First-principles data

Calculations on NbSi [Pm-3m] with OFR2 (remark: doubtful: it includes the strain energy of another functional's geometry) yield a ΔEf of -0.16 eV atom⁻¹.
Calculations on damiaoite (PtIn2) with HSEsol (remark: without LO-TO splitting) yield a highest-frequency Γ mode without LO–TO splitting of 144 cm^-1.
Calculations on Pb2SnCl6 [R-3m] with HSE06 yield a computed band gap Eg of 3.06 eV.
Calculations on B1 CdS (+2% (001) biaxial strain, out-of-plane dimension fixed) with SCAN+rVV10 yield an energy difference ΔE with respect to the unstrained lattice of 8.052 meV/atom and an avg. in-plane stress (+ = tension) of 3.792 GPa.
With GW (G0W0@r2SCAN), we obtain for NaLiCdO2 [C2/m] (+2.25% (001) biaxial strain, out-of-plane dimension fixed) a computed min. direct gap of 2.530 eV.
Calculations on ordered Rb0.5K0.5O [C2/c] with B1WC yield a computed min. direct gap of 3.696 eV.
With r²SCAN, we obtain for ZrMo2C [Cmmm] a DOS near EF (about ±0.2 eV) of 0.747 states/eV per atom, an average vF of 3.391 10⁵ m/s, an intraband plasma frequency ωp (isotropic average) of 4.584 eV and a mean ρ0 × λ over crystal directions of 10.10 10⁻¹⁶ Ω m².
Calculations on Ca2P2O7 [C2/m] with r2SCAN+D3(BJ) yield a computed band gap Eg of 6.04 eV. Experiment gives Ca2P2O7 (phase not stated) an optical gap of 8.3 eV.
With r²SCAN, we obtain for Hf2V3Pt [R-3m] (uniaxially strained by -1.5% along [0001]) a minimum optical phonon frequency ω_min at the Γ point (imaginary modes negative) of 118.2 cm^-1.
With rVV10, we obtain for Cd5HgS6 [P1] a crystallographic density Dx of 5.745 g/cm3, a mean nearest-neighbour distance of 2.519 Å, a lattice parameter a of 4.071 Å, a b of 7.032 Å, a unit-cell parameter c of 10.35 Å and a mean separation ⟨d⟩ between mercury and its 2 closest neighbors of 2.459 Å.
Calculations on SrPdH4 [Immm] with PBEsol yield a hole effective mass (harmonic mean over directions) of 0.657 mₑ, a Hill shear modulus of 18.21 GPa, a modulus of elasticity (Hill average) of 47.46 GPa, a Hill-averaged Poisson ratio of 0.303 and a polycrystalline P-wave velocity of 3.731 km s⁻¹.
With r²SCAN, we obtain for Pb2ScNbO6 [P4/mmm] (remark: doubtful) a hole effective mass (harmonic mean over directions) of 0.499 mₑ.